Calculated properties

Within r²SCAN+rVV10, a (100) slab of Ruddlesden-Popper Ba<sub>3</sub>Zr<sub>2</sub>S<sub>7</sub> (I4/mmm) (Ba<sub>3</sub>Zr<sub>2</sub>S<sub>7</sub> termination above Ba<sub>3</sub>Zr<sub>2</sub>S<sub>7</sub>) is found to have a position of filled surface states above the valence band edge of 0.44 eV and an isotropic part of the surface stress tensor (positive for tension) of 0.7 N/m. A (101) slab of BaRh<sub>2</sub>GaGe (I4mm) (half a layer of Ba termination above Rh and Ga and, on the other side, half a layer of Ba termination above Rh and Ge) was studied in r2SCAN, where its averaged surface energy E<sub>surf</sub> equals 1.34 J/m^2 and its directionally averaged mean tensile surface stress f equals 0.8 N/m. Interstitial H in Gd2S3-type Y2O3 (Pnma) (in the growth that favours it most) was studied in r²SCAN with HSE06 band edges, where its E<sub>f</sub>(q = +1, E<sub>F</sub> = E<sub>VBM</sub>) equals -1.73 eV and its E<sub>f</sub>(q = -1, E<sub>F</sub> = E<sub>VBM</sub>) equals 4.83 eV. N migration by the vacancy mechanism in ZrSiO4 (I41/amd) (zircon-type, on O's site, paired with a vacancy of O, charge -1) was studied in HSE06 (remark: At the highest saddle the closed shell isn't the lowest electronic state), where its three-dimensional migration energy equals 4.21 eV and its energy at the top of the highest solute-atom jump equals 4.14 eV.